Calculated properties

non-crystalline In–Ga–Zn oxide with [In]:[Ga]:[Zn] = 4:1:1, O atom (neighbours In at 2.03 Å (which has 5 O), In at 2.12 Å (5 O), In at 2.17 Å (5 O); 2.7 Å from the defect) at an O vacancy (charge 0; the missing O was bonded to 3 In; nearest metals In at 1.7 Å, In at 2.1 Å, In at 2.5 Å, In at 3.1 Å and In at 3.1 Å), broadened by 1 eV, energy scale aligned to the experimental peak of ZnO
functional: r²SCAN with half a core hole
remark: such values missed their lab check; a learned potential made the glass; it may ionize in a larger cell
O K-edge absorption onset at a cross section of 0.25 Mb: 530.85 eV
O K-edge XAS intensity-weighted average energy (IWAE, 528–548 eV): 538.38 eV
location of the 1st of 4 maxima in the O K-edge absorption cross-section: 533.0 eV
O K-edge XAS peak position (peak 2 of 4): 535.6 eV
O K-edge XAS peak energy E_peak (3rd of 4): 538.0 eV
photon energy of the 4th of 4 absorption maxima at the oxygen K edge: 545.6 eV

amorphous Ga-Zn oxide (Ga:Zn = 5:1), O atom (of a hydroxyl; neighbours Ga at 1.95 Å (which has 4 O), Ga at 1.99 Å (5 O); H at 0.977 Å; 0.98 Å from the defect) at interstitial H (charge +1; as a hydroxyl; nearest metals Ga at 2.5 Å, Ga at 2.5 Å, Zn at 2.6 Å, Zn at 2.9 Å and Ga at 3.1 Å), 1 eV broadening, energy scale calibrated to ZnO's measured peak
functional: r²SCAN with half a core hole
remark: such values missed their lab check; a learned potential made the glass
O K-edge absorption onset at a cross section of 0.25 Mb: 534.29 eV
O K-edge XAS intensity-weighted average energy (IWAE, 528–548 eV): 540.14 eV
location of the 1st of 2 maxima in the O K-edge absorption cross-section: 536.3 eV
O K-edge XAS peak position (peak 2 of 2): 539.5 eV

indium zinc oxide (amorphous, 5 In per 1 Zn), O atom (neighbours In at 2.09 Å (which has 5 O), In at 2.09 Å (6 O), In at 2.11 Å (6 O)), melt-quench model no. 6, without defects, 1 eV smearing, energy calibration from the experimental ZnO peak position
functional: r²SCAN with a full core hole
remark: such values missed their lab check; a learned potential made the glass
O K-edge absorption onset at a cross section of 0.25 Mb: 531.48 eV
O K-edge XAS intensity-weighted average energy (IWAE, 528–548 eV): 538.44 eV
location of the 1st of 3 maxima in the O K-edge absorption cross-section: 533.2 eV
O K-edge XAS peak position (peak 2 of 3): 537.2 eV
O K-edge XAS peak energy E_peak (3rd of 3): 546.6 eV

indium zinc oxide (amorphous, 1 In per 3 Zn), O atom (neighbours Zn at 1.88 Å (which has 4 O), Zn at 1.95 Å (4 O), Zn at 1.96 Å (4 O)), melt-quench model no. 5, without defects, 1 eV smearing, energy calibration from the experimental ZnO peak position
functional: r²SCAN with a full core hole
remark: such values missed their lab check; a learned potential made the glass
O K-edge absorption onset at a cross section of 0.25 Mb: 531.51 eV
O K-edge XAS intensity-weighted average energy (IWAE, 528–548 eV): 538.40 eV
location of the 1st of 3 maxima in the O K-edge absorption cross-section: 534.8 eV
O K-edge XAS peak position (peak 2 of 3): 539.6 eV
O K-edge XAS peak energy E_peak (3rd of 3): 543.2 eV

amorphous In-Ga-Zn oxide (In:Ga:Zn = 3:2:1), O atom (neighbours Ga at 1.96 Å (which has 5 O), Zn at 1.97 Å (4 O), Zn at 2.04 Å (5 O), In at 2.32 Å (6 O)), defect-free, quenched sample 3, 1 eV broadening, energy scale calibrated to ZnO's measured peak
functional: LAK with a full core hole on r²SCAN geometries
remark: such values missed their lab check; a learned potential made the glass
O K-edge absorption onset at a cross section of 0.25 Mb: 531.77 eV
O K-edge XAS intensity-weighted average energy (IWAE, 528–548 eV): 538.73 eV
location of the 1st of 3 maxima in the O K-edge absorption cross-section: 533.5 eV
O K-edge XAS peak position (peak 2 of 3): 540.6 eV
O K-edge XAS peak energy E_peak (3rd of 3): 544.9 eV

non-crystalline In–Ga–Zn oxide with [In]:[Ga]:[Zn] = 2:1:2, mean spectrum of 56 random O atoms, undefected, smeared by 1 eV, with the energy correction that puts the ZnO peak at its measured position
functional: LAK with a full core hole on r²SCAN geometries
remark: such values missed their lab check; a learned potential made the glass
O K-edge absorption onset at a cross section of 0.25 Mb: 531.74 eV
O K-edge XAS intensity-weighted average energy (IWAE, 528–548 eV): 538.46 eV
O K-edge absorption peak energy (single peak): 534.4 eV

InGaZnO4 (amorphous, quench rate = 270 K/ps), O atom (neighbours Zn at 1.93 Å (which has 4 O), Zn at 1.94 Å (3 O), Zn at 1.98 Å (4 O), In at 2.34 Å (6 O)), melt-quench model no. 6, without defects, 1 eV smearing, energy calibration from the experimental ZnO peak position
functional: r²SCAN with a full core hole
remark: such values missed their lab check; a learned potential made the glass
O K-edge absorption onset at a cross section of 0.25 Mb: 531.96 eV
O K-edge XAS intensity-weighted average energy (IWAE, 528–548 eV): 538.66 eV
location of the 1st of 5 maxima in the O K-edge absorption cross-section: 534.7 eV
O K-edge XAS peak position (peak 2 of 5): 536.9 eV
O K-edge XAS peak energy E_peak (3rd of 5): 541.0 eV
photon energy of the 4th of 5 absorption maxima at the oxygen K edge: 542.7 eV

amorphous In-Ga-Zn oxide (In:Ga:Zn = 2:2:1), O atom (of a hydroxyl; neighbours Ga at 2.08 Å (which has 5 O), In at 2.23 Å (6 O), In at 2.33 Å (5 O); H at 0.973 Å; 0.97 Å from the defect) at interstitial H (charge +1; as a hydroxyl; nearest metals Ga at 2.5 Å, In at 2.7 Å, Ga at 2.8 Å, Zn at 2.8 Å and In at 2.9 Å), 1 eV broadening, energy scale calibrated to ZnO's measured peak
functional: r²SCAN with a full core hole
remark: such values missed their lab check; a learned potential made the glass
O K-edge absorption onset at a cross section of 0.25 Mb: 533.91 eV
O K-edge XAS intensity-weighted average energy (IWAE, 528–548 eV): 539.20 eV
location of the 1st of 3 maxima in the O K-edge absorption cross-section: 536.3 eV
O K-edge XAS peak position (peak 2 of 3): 538.8 eV
O K-edge XAS peak energy E_peak (3rd of 3): 540.5 eV

indium zinc oxide (amorphous, 2 In per 1 Zn), O atom (neighbours Zn at 2.00 Å (which has 4 O), In at 2.19 Å (6 O), In at 2.27 Å (6 O), In at 2.28 Å (6 O)), melt-quench model no. 6, without defects, 1 eV smearing, energy calibration from the experimental ZnO peak position
functional: r²SCAN with a full core hole
remark: such values missed their lab check; a learned potential made the glass
O K-edge absorption onset at a cross section of 0.25 Mb: 531.58 eV
O K-edge XAS intensity-weighted average energy (IWAE, 528–548 eV): 538.14 eV
location of the 1st of 2 maxima in the O K-edge absorption cross-section: 533.6 eV
O K-edge XAS peak position (peak 2 of 2): 537.2 eV

gallium zinc oxide (amorphous, 1 Ga per 2 Zn), O atom (neighbours Ga at 1.87 Å (which has 4 O), Zn at 1.98 Å (4 O), Zn at 2.00 Å (4 O), Zn at 2.09 Å (4 O)), melt-quench model no. 2, without defects, 1 eV smearing, energy calibration from the experimental ZnO peak position
functional: LAK with a full core hole on r²SCAN geometries
remark: such values missed their lab check; a learned potential made the glass
O K-edge absorption onset at a cross section of 0.25 Mb: 532.56 eV
O K-edge XAS intensity-weighted average energy (IWAE, 528–548 eV): 538.48 eV
O K-edge absorption peak energy (single peak): 537.3 eV

non-crystalline In–Ga–Zn oxide with [In]:[Ga]:[Zn] = 3:1:1, O atom (neighbours Ga at 1.86 Å (which has 4 O), In at 2.03 Å (4 O), Zn at 2.07 Å (4 O); 2.88 Å from the defect) at an O vacancy (charge +2; the missing O was bonded to 4 In; nearest metals In at 2.2 Å, In at 2.5 Å, In at 2.6 Å, In at 2.7 Å and In at 3.1 Å), broadened by 1 eV, energy scale aligned to the experimental peak of ZnO
functional: LAK with a full core hole on r²SCAN geometries
remark: such values missed their lab check; a learned potential made the glass
O K-edge absorption onset at a cross section of 0.25 Mb: 530.61 eV
O K-edge XAS intensity-weighted average energy (IWAE, 528–548 eV): 538.42 eV
location of the 1st of 4 maxima in the O K-edge absorption cross-section: 530.8 eV
O K-edge XAS peak position (peak 2 of 4): 535.4 eV
O K-edge XAS peak energy E_peak (3rd of 4): 538.8 eV
photon energy of the 4th of 4 absorption maxima at the oxygen K edge: 541.5 eV

indium gallium oxide (amorphous, 1 In per 5 Ga), O atom (of a hydroxyl; neighbours Ga at 1.87 Å (which has 5 O), In at 2.19 Å (6 O); H at 1.040 Å; 1.04 Å from the defect) at interstitial H (charge +1; as a hydroxyl; nearest metals Ga at 2.3 Å, Ga at 2.5 Å, In at 2.5 Å, Ga at 2.6 Å and Ga at 3.0 Å), broadened by 1 eV, energy scale aligned to the experimental peak of ZnO
functional: r²SCAN with a full core hole
remark: such values missed their lab check; a learned potential made the glass
O K-edge absorption onset at a cross section of 0.25 Mb: 533.21 eV
O K-edge XAS intensity-weighted average energy (IWAE, 528–548 eV): 539.80 eV
location of the 1st of 4 maxima in the O K-edge absorption cross-section: 534.8 eV
O K-edge XAS peak position (peak 2 of 4): 538.7 eV
O K-edge XAS peak energy E_peak (3rd of 4): 540.5 eV
photon energy of the 4th of 4 absorption maxima at the oxygen K edge: 545.5 eV

amorphous In2O3, O atom (neighbours In at 2.13 Å (which has 5 O), In at 2.13 Å (5 O), In at 2.26 Å (6 O), In at 2.27 Å (6 O)), defect-free, quenched sample 5, 1 eV broadening, energy scale calibrated to ZnO's measured peak
functional: r²SCAN with a full core hole
remark: such values missed their lab check; a learned potential made the glass
O K-edge absorption onset at a cross section of 0.25 Mb: 531.83 eV
O K-edge XAS intensity-weighted average energy (IWAE, 528–548 eV): 538.29 eV
location of the 1st of 3 maxima in the O K-edge absorption cross-section: 533.5 eV
O K-edge XAS peak position (peak 2 of 3): 535.6 eV
O K-edge XAS peak energy E_peak (3rd of 3): 537.3 eV

gallium zinc oxide (amorphous, 1 Ga per 5 Zn), O atom (neighbours Ga at 1.81 Å (which has 4 O), Zn at 1.93 Å (4 O), Zn at 1.96 Å (4 O)), melt-quench model no. 4, without defects, 1 eV smearing, energy calibration from the experimental ZnO peak position
functional: r²SCAN with half a core hole
remark: such values missed their lab check; a learned potential made the glass
O K-edge absorption onset at a cross section of 0.25 Mb: 532.14 eV
O K-edge XAS intensity-weighted average energy (IWAE, 528–548 eV): 539.05 eV
location of the 1st of 3 maxima in the O K-edge absorption cross-section: 535.3 eV
O K-edge XAS peak position (peak 2 of 3): 537.2 eV
O K-edge XAS peak energy E_peak (3rd of 3): 544.5 eV

non-crystalline In–Ga–Zn oxide with [In]:[Ga]:[Zn] = 4:2:3, O atom (of a hydroxyl; neighbours In at 2.17 Å (which has 5 O), In at 2.32 Å (6 O), In at 2.34 Å (6 O); H at 0.974 Å; 0.97 Å from the defect) at interstitial H (charge +1; as a hydroxyl; nearest metals Zn at 2.4 Å, In at 2.4 Å, In at 2.7 Å, In at 2.8 Å and In at 3.0 Å), broadened by 1 eV, energy scale aligned to the experimental peak of ZnO
functional: r²SCAN with half a core hole
remark: such values missed their lab check; a learned potential made the glass
O K-edge absorption onset at a cross section of 0.25 Mb: 533.20 eV
O K-edge XAS intensity-weighted average energy (IWAE, 528–548 eV): 540.14 eV
location of the 1st of 4 maxima in the O K-edge absorption cross-section: 534.8 eV
O K-edge XAS peak position (peak 2 of 4): 539.5 eV
O K-edge XAS peak energy E_peak (3rd of 4): 541.7 eV
photon energy of the 4th of 4 absorption maxima at the oxygen K edge: 546.3 eV

non-crystalline In–Ga–Zn oxide with [In]:[Ga]:[Zn] = 1:4:1, O atom (neighbours Ga at 1.87 Å (which has 4 O), Ga at 1.89 Å (5 O), Ga at 2.14 Å (6 O)), melt-quench model no. 6, without defects, 1 eV smearing, energy calibration from the experimental ZnO peak position
functional: r²SCAN with half a core hole
remark: such values missed their lab check; a learned potential made the glass
O K-edge absorption onset at a cross section of 0.25 Mb: 532.05 eV
O K-edge XAS intensity-weighted average energy (IWAE, 528–548 eV): 538.99 eV
location of the 1st of 4 maxima in the O K-edge absorption cross-section: 534.1 eV
O K-edge XAS peak position (peak 2 of 4): 537.6 eV
O K-edge XAS peak energy E_peak (3rd of 4): 539.3 eV
photon energy of the 4th of 4 absorption maxima at the oxygen K edge: 546.0 eV

non-crystalline In–Ga–Zn oxide with [In]:[Ga]:[Zn] = 1:3:6, O atom (neighbours Zn at 1.97 Å (which has 4 O), Ga at 2.02 Å (5 O), Zn at 2.10 Å (5 O), In at 2.16 Å (6 O)), melt-quench model no. 5, without defects, 1 eV smearing, energy calibration from the experimental ZnO peak position
functional: r²SCAN with a full core hole
remark: such values missed their lab check; a learned potential made the glass
O K-edge absorption onset at a cross section of 0.25 Mb: 531.72 eV
O K-edge XAS intensity-weighted average energy (IWAE, 528–548 eV): 538.67 eV
location of the 1st of 2 maxima in the O K-edge absorption cross-section: 534.5 eV
O K-edge XAS peak position (peak 2 of 2): 538.9 eV

non-crystalline In–Ga–Zn oxide with [In]:[Ga]:[Zn] = 2:1:1, O atom (of those within 4 Å) whose 1s level changes most at an O vacancy (charge +2)
functional: LAK with a full core hole on r²SCAN geometries
remark: such values missed their lab check; a learned potential made the glass; some sites aren't minima in HSE06; some sites include a lasting rearrangement of the glass
⟨E_onset⟩ of the O K edge (mean of 34 sites, σ_abs = 0.25 Mb, broadening 1 eV, aligned to exp. ZnO peak): 531.64 eV
lowest O K-edge XAS onset energy among 34 sites (at a cross section of 0.25 Mb, broadened by 1 eV, aligned to the experimental ZnO peak): 530.07 eV
max E_onset of the O K edge (34 sites, σ_abs = 0.25 Mb, broadening 1 eV, aligned to exp. ZnO peak): 532.72 eV
1σ spread in the O K-edge onset energy across 34 sites: 0.50 eV
onset energy of oxygen K-shell absorption (0.25 Mb crossing, 1 eV spectral broadening, calibrated with the measured ZnO peak, average of the 4 atoms with bonds to 2 In and 1 Ga): 531.71 eV
4-site average of the K-shell photoabsorption threshold E_th of O in a coordination environment of 2 In, 1 Ga and 1 Zn (0.25 Mb crossing, 1 eV smearing, calibrated to the experimental ZnO peak position): 531.90 eV

indium gallium oxide (amorphous, 2 In per 1 Ga), O atom (neighbours Ga at 1.85 Å (which has 4 O), In at 2.08 Å (5 O), In at 2.31 Å (5 O); 2.19 Å from the defect) at an O vacancy (charge +2; the missing O was bonded to 2 In and 2 Ga; nearest metals In at 2.1 Å, Ga at 2.2 Å, In at 2.2 Å, Ga at 2.5 Å and Ga at 3.7 Å), broadened by 1 eV, energy scale aligned to the experimental peak of ZnO
functional: LAK with a full core hole on r²SCAN geometries
remark: such values missed their lab check; a learned potential made the glass
O K-edge absorption onset at a cross section of 0.25 Mb: 530.79 eV
O K-edge XAS intensity-weighted average energy (IWAE, 528–548 eV): 538.25 eV
location of the 1st of 3 maxima in the O K-edge absorption cross-section: 533.7 eV
O K-edge XAS peak position (peak 2 of 3): 537.8 eV
O K-edge XAS peak energy E_peak (3rd of 3): 544.2 eV

indium gallium oxide (amorphous, 1 In per 1 Ga), mean spectrum of 64 random O atoms, undefected, smeared by 1 eV, with the energy correction that puts the ZnO peak at its measured position
functional: r²SCAN with a full core hole
remark: such values missed their lab check; a learned potential made the glass
O K-edge absorption onset at a cross section of 0.25 Mb: 531.98 eV
O K-edge XAS intensity-weighted average energy (IWAE, 528–548 eV): 538.54 eV
location of the 1st of 2 maxima in the O K-edge absorption cross-section: 534.3 eV
O K-edge XAS peak position (peak 2 of 2): 538.0 eV

indium gallium oxide (amorphous, 1 In per 2 Ga), O atom (neighbours Ga at 2.02 Å (which has 5 O), In at 2.07 Å (5 O), In at 2.11 Å (5 O), Ga at 2.20 Å (5 O); 2.73 Å from the defect) at an O vacancy (charge 0; the missing O was bonded to 2 In and 2 Ga; nearest metals Ga at 1.5 Å, In at 1.9 Å, In at 2.3 Å, Ga at 2.5 Å and Ga at 3.4 Å), broadened by 1 eV, energy scale aligned to the experimental peak of ZnO
functional: r²SCAN with a full core hole
remark: such values missed their lab check; a learned potential made the glass
O K-edge absorption onset at a cross section of 0.25 Mb: 531.45 eV
O K-edge XAS intensity-weighted average energy (IWAE, 528–548 eV): 538.97 eV
location of the 1st of 4 maxima in the O K-edge absorption cross-section: 532.8 eV
O K-edge XAS peak position (peak 2 of 4): 534.7 eV
O K-edge XAS peak energy E_peak (3rd of 4): 541.0 eV
photon energy of the 4th of 4 absorption maxima at the oxygen K edge: 544.5 eV

amorphous In-Zn oxide (In:Zn = 1:5), O atom (neighbours Zn at 1.93 Å (which has 4 O), Zn at 1.99 Å (4 O), Zn at 2.04 Å (4 O), Zn at 2.07 Å (5 O)), defect-free, quenched sample 2, 1 eV broadening, energy scale calibrated to ZnO's measured peak
functional: r²SCAN with a full core hole
remark: such values missed their lab check; a learned potential made the glass
O K-edge absorption onset at a cross section of 0.25 Mb: 531.80 eV
O K-edge XAS intensity-weighted average energy (IWAE, 528–548 eV): 538.54 eV
location of the 1st of 4 maxima in the O K-edge absorption cross-section: 534.6 eV
O K-edge XAS peak position (peak 2 of 4): 536.5 eV
O K-edge XAS peak energy E_peak (3rd of 4): 540.8 eV
photon energy of the 4th of 4 absorption maxima at the oxygen K edge: 545.5 eV

amorphous Ga-Zn oxide (Ga:Zn = 2:1), O atom (neighbours Ga at 1.86 Å (which has 4 O), Ga at 1.89 Å (4 O), Ga at 1.90 Å (4 O)), defect-free, quenched sample 8, 1 eV broadening, energy scale calibrated to ZnO's measured peak
functional: LAK with a full core hole on r²SCAN geometries
remark: such values missed their lab check; a learned potential made the glass
O K-edge absorption onset at a cross section of 0.25 Mb: 533.09 eV
O K-edge XAS intensity-weighted average energy (IWAE, 528–548 eV): 538.99 eV
location of the 1st of 3 maxima in the O K-edge absorption cross-section: 534.7 eV
O K-edge XAS peak position (peak 2 of 3): 538.1 eV
O K-edge XAS peak energy E_peak (3rd of 3): 546.2 eV

indium gallium oxide (amorphous, 3 In per 1 Ga), mean spectrum of 8 random O atoms, melt-quench model no. 6, without defects, 1 eV smearing, energy calibration from the experimental ZnO peak position
functional: r²SCAN with half a core hole
remark: such values missed their lab check; a learned potential made the glass
O K-edge absorption onset at a cross section of 0.25 Mb: 531.60 eV
O K-edge XAS intensity-weighted average energy (IWAE, 528–548 eV): 538.67 eV
location of the 1st of 2 maxima in the O K-edge absorption cross-section: 533.7 eV
O K-edge XAS peak position (peak 2 of 2): 537.5 eV

am-Ga2O3, O atom (neighbours Ga at 1.84 Å (which has 4 O), Ga at 1.86 Å (5 O), Ga at 2.04 Å (5 O)), melt-quench model no. 5, without defects, 1 eV smearing, energy calibration from the experimental ZnO peak position
functional: r²SCAN with half a core hole
remark: such values missed their lab check; a learned potential made the glass
O K-edge absorption onset at a cross section of 0.25 Mb: 532.96 eV
O K-edge XAS intensity-weighted average energy (IWAE, 528–548 eV): 539.21 eV
location of the 1st of 3 maxima in the O K-edge absorption cross-section: 535.2 eV
O K-edge XAS peak position (peak 2 of 3): 537.8 eV
O K-edge XAS peak energy E_peak (3rd of 3): 540.6 eV

amorphous Ga-Zn oxide (Ga:Zn = 1:1), O atom (of those within 4 Å) whose 1s level changes most at an O vacancy (charge 0)
functional: r²SCAN with half a core hole
remark: such values missed their lab check; a learned potential made the glass; some sites include a lasting rearrangement of the glass
⟨E_onset⟩ of the O K edge (mean of 32 sites, σ_abs = 0.25 Mb, broadening 1 eV, aligned to exp. ZnO peak): 532.16 eV
lowest O K-edge XAS onset energy among 32 sites (at a cross section of 0.25 Mb, broadened by 1 eV, aligned to the experimental ZnO peak): 531.06 eV
max E_onset of the O K edge (32 sites, σ_abs = 0.25 Mb, broadening 1 eV, aligned to exp. ZnO peak): 532.85 eV
1σ spread in the O K-edge onset energy across 32 sites: 0.43 eV
onset energy of oxygen K-shell absorption (0.25 Mb crossing, 1 eV spectral broadening, calibrated with the measured ZnO peak, average of the 10 atoms with bonds to 2 Ga and 1 Zn): 532.20 eV
onset energy of oxygen K-shell absorption (0.25 Mb crossing, 1 eV spectral broadening, calibrated with the measured ZnO peak, average of the 6 atoms with bonds to 2 Ga and 2 Zn): 532.41 eV

non-crystalline In–Ga–Zn oxide with [In]:[Ga]:[Zn] = 1:2:1, O atom (neighbours Ga at 1.84 Å (which has 4 O), Ga at 1.88 Å (5 O), Zn at 2.03 Å (4 O)), melt-quench model no. 5, without defects, 1 eV smearing, energy calibration from the experimental ZnO peak position
functional: LAK with a full core hole on r²SCAN geometries
remark: such values missed their lab check; a learned potential made the glass
O K-edge absorption onset at a cross section of 0.25 Mb: 532.36 eV
O K-edge XAS intensity-weighted average energy (IWAE, 528–548 eV): 538.41 eV
location of the 1st of 2 maxima in the O K-edge absorption cross-section: 535.9 eV
O K-edge XAS peak position (peak 2 of 2): 544.9 eV

non-crystalline In–Ga–Zn oxide with [In]:[Ga]:[Zn] = 1:1:4, O atom (neighbours Ga at 1.82 Å (which has 4 O), Zn at 1.88 Å (4 O), Zn at 1.96 Å (4 O)), melt-quench model no. 6, without defects, 1 eV smearing, energy calibration from the experimental ZnO peak position
functional: LAK with a full core hole on r²SCAN geometries
remark: such values missed their lab check; a learned potential made the glass
O K-edge absorption onset at a cross section of 0.25 Mb: 531.87 eV
O K-edge XAS intensity-weighted average energy (IWAE, 528–548 eV): 538.65 eV
location of the 1st of 2 maxima in the O K-edge absorption cross-section: 534.3 eV
O K-edge XAS peak position (peak 2 of 2): 537.3 eV

indium zinc oxide (amorphous, 1 In per 1 Zn), O atom (of a hydroxyl; neighbours Zn at 2.18 Å (which has 5 O), In at 2.24 Å (5 O), In at 2.25 Å (5 O); H at 0.986 Å; 0.99 Å from the defect) at interstitial H (charge +1; as a hydroxyl; nearest metals Zn at 2.3 Å, Zn at 2.3 Å, Zn at 2.6 Å, In at 2.6 Å and In at 2.8 Å), broadened by 1 eV, energy scale aligned to the experimental peak of ZnO
functional: r²SCAN with a full core hole
remark: such values missed their lab check; a learned potential made the glass
O K-edge absorption onset at a cross section of 0.25 Mb: 532.88 eV
O K-edge XAS intensity-weighted average energy (IWAE, 528–548 eV): 539.39 eV
O K-edge absorption peak energy (single peak): 538.6 eV

non-crystalline In–Ga–Zn oxide with [In]:[Ga]:[Zn] = 1:3:2, O atom (neighbours Ga at 1.82 Å (which has 4 O), Ga at 1.89 Å (5 O), Zn at 1.97 Å (5 O)), melt-quench model no. 6, without defects, 1 eV smearing, energy calibration from the experimental ZnO peak position
functional: r²SCAN with a full core hole
remark: such values missed their lab check; a learned potential made the glass
O K-edge absorption onset at a cross section of 0.25 Mb: 532.39 eV
O K-edge XAS intensity-weighted average energy (IWAE, 528–548 eV): 539.18 eV
location of the 1st of 3 maxima in the O K-edge absorption cross-section: 534.6 eV
O K-edge XAS peak position (peak 2 of 3): 539.4 eV
O K-edge XAS peak energy E_peak (3rd of 3): 542.9 eV

amorphous In-Zn oxide (In:Zn = 1:2), O atom (neighbours Zn at 1.92 Å (which has 4 O), Zn at 1.93 Å (4 O), In at 2.08 Å (6 O)), defect-free, quenched sample 4, 1 eV broadening, energy scale calibrated to ZnO's measured peak
functional: r²SCAN with half a core hole
remark: such values missed their lab check; a learned potential made the glass
O K-edge absorption onset at a cross section of 0.25 Mb: 531.30 eV
O K-edge XAS intensity-weighted average energy (IWAE, 528–548 eV): 538.54 eV
location of the 1st of 3 maxima in the O K-edge absorption cross-section: 534.5 eV
O K-edge XAS peak position (peak 2 of 3): 538.1 eV
O K-edge XAS peak energy E_peak (3rd of 3): 541.2 eV